formula; symmetry; case; method; remark; result
monoclinic Sc2In2Al3As7; Cm; -; DFT-PBEsol; -; volume 20.1 Å³/atom
hexagonal BaRh3Cu2; P6/mmm; -; hybrid DFT (HSE06); -; bulk modulus 121 GPa
tetragonal Pb3CdSe4; P4/mmm; P4mm order; DFT (r2SCAN); -; volume 28.0 Å³/atom
TaTi3C2Ge2; Pmm2; +1.6% uniaxial strain along [001]; LAK; -; calculated band gap 0.00 eV
rhombohedral CoLa2MnO6; R-3; -; WC; -; formation energy -2.66 eV/atom
K2CdCl2Br2; I4/mmm; -; hybrid DFT (HSE06); -; calculated smallest direct gap 4.227 eV
orthorhombic CrCo2B4; Immm; -; TM; -; density of states within about 0.2 eV of the Fermi level 0.399 states/eV per atom
trigonal LiAlW2O8; P-3m1; -; DFT (r2SCAN); -; "onset of strong absorption (10 per μm) 5.093 eV; reflectance at 589 nm 11.71 %; refractive index at 589 nm 2.040; extinction coefficient at 589 nm 0.000; refractive index at 193 nm 1.878; extinction coefficient at 193 nm 0.945"
tetragonal CoNi2Pd; P4/mmm; on the lattice of CoPt2Pd; TASK; -; magnetic moment 0.98 μB/atom
monoclinic C2H5O3Re; P21/c; at 4.5 GPa; SCAN; doubtful; hole mass (harmonic mean over directions) 3.631 m_e
rhombohedral CoAgAl6; R-3; -; PET-OMat-S (machine-learned potential); -; lowest optical phonon at the zone centre (negative if imaginary) -79.39 cm⁻¹
Hf2RuAl3; P63/mmc; +1.2% uniaxial strain along [11-20]; DFT (r2SCAN); -; "lattice constant a 5.234 Å; lattice constant c 8.423 Å; density 8.888 g/cm³; mean distance to the nearest neighbour 2.722 Å; shortest distance from Ru to its first shell of neighbours 2.591 Å; longest distance from Ru to its first shell of neighbours 2.599 Å"